Within HSE06, Na3Tl3VCl8 in R-3m is found to have a calculated Eg of 2.5 eV. Within r²SCAN+rVV10, CdGe2Br6 in #12 is found to have a hole DOS mass mdh of 3.8 m₀, a valence-band effective DOS at 300 K of 1.9e+20 cm⁻³ and an energy offset between the first and second valence bands of 0.01 eV.